Simulation summary

With PBEsol, we obtain for BiNiTe (Pmn21) a density of states within about 0.4 eV of the Fermi level of 0.524 states/eV per atom.
With HSE06, we obtain for SrHN (I4mm) a mean electron mass of 0.32 electron masses.
Calculations on Sc4Ir3 (R-3m) with r2SCAN+SOC yield a computed band gap of 0.0 eV.
With r2SCAN, we obtain for a Mg atom occupying a Co lattice site (MgCo) in inverse Heusler CoFe2Ge (1 in 8) a substitution energy of 1.1 eV.
With PBEsol+D3, we obtain for the In4NP3(11-20) surface (P3m1) (6.0 Å film) an electron affinity of 4.4 eV.
With r2SCAN, we obtain for a neutral V vacancy (site 4 of 7) in V15Co (Cmmm) (32-atom cell, Co-rich) a defect formation energy of 2.9 eV.
Calculations on Pt3PdO2Cl4 (C2/m) with HSE06 yield a mean electron mass of 1.44 electron masses.
With HSE06, we obtain for TaZn2Al5 (C2/m) an energy of formation of -0.1 eV per atom.
With N12, we obtain for a neutral Ca interstitial in Ba3CaRu2O9 (P63/mmc) (30-atom cell, from the pure elements) (remark: not the ground state; doubtful: it includes the strain energy of another functional's geometry) a defect formation energy of -0.6 eV.
Calculations on the TlCsO2(11-20) surface (R-3m) (3.5 Å film) with HSE06 yield a surface energy of 0.1 J/m².
With r2SCAN, we obtain for GaPtSc (Pnma) a density of states within about 0.4 eV of the Fermi level of 0.447 states/eV per atom.
With HISS+SOC, we obtain for the (100) surface of In5PAs2Sb2 (Imm2) (8.8 Å film) an electron affinity of 3.7 eV.
With r2SCANh, we obtain for Te substituting for Ge in B20 RuGe (P213) (1 in 16) a net spin moment of the cell of 2 μB and a largest spin moment on one atom of 0.366 μB.
With HSE06, we obtain for FeNb2S6 (C2/m) a largest spin moment on one atom of 2.603 μB.
With HSE06, we obtain for an Au atom occupying an In lattice site (AuIn) (4-fold site) in In3Zn4La2Mg (C222) (1 in 9) (remark: doubtful: it includes the strain energy of another functional's geometry) a substitution energy of 0.1 eV.
Calculations on a neutral Na-on-Bi antisite (NaBi) (11-fold site) in ordered Cs0.5Na2.5Bi (P3m1) (32-atom cell) with LDA (VWN) yield a net spin moment of the cell of 0.001 μB and a largest spin moment on one atom of 0.000 μB.